Calculated properties

compound & space group & theory & remark & E$_{form}$ [eV/atom] & experiment \\
\hline
Pd$_{3}$Au$_{2}$CuSn$_{6}$ & P$\bar{3}$m1, trigonal & GGA-PBE & - & -0.3 & - \\
CdSi2 & R-3m & r2SCAN meta-GGA & - & 0.3 & - \\
ScPb$_{2}$TaS$_{6}$ & Fm$\bar{3}$m, cubic & GGA-PBEsol & - & -0.8 & - \\
hexagonal GaP & - & GGA-PBE & - & -0.4 & GaP (cubic, F-43m): formation enthalpy = -102 kJ/mol \\
Ti$_{2}$CN & R$\bar{3}$m, rhombohedral & optB88-vdW & doubtful: it includes the strain energy of another functional's geometry & -1.5 & - \\
ZnCNi$_{3}$ & Pm$\bar{3}$m, cubic & GGA-PBE & - & -0.1 & - \\
TiNbO$_{4}$ & P$\bar{4}$m2, tetragonal & MACE-MPA-0 (machine-learned potential) & - & -2.8 & - \\
NbW$_{3}$S$_{8}$ & Pmm2, orthorhombic & optB88-vdW & - & -1.1 & - \\
Au$_{3}$Cu$_{3}$Sn$_{5}$Bi & P3m1, trigonal & DFT-LDA & doubtful: it includes the strain energy of another functional's geometry & -0.1 & - \\
GaAlO$_{3}$ & R32, rhombohedral & GGA-PBE & doubtful: it includes the strain energy of another functional's geometry & -2.3 & - \\
Sr2HfLaO6 & Fm-3m & GGA-PBE & doubtful: it includes the strain energy of another functional's geometry & -2.9 & - \\
Ba$_{2}$ZrTaO$_{6}$ & P4/mmm, tetragonal & GGA-PBE & - & -3.1 & - \\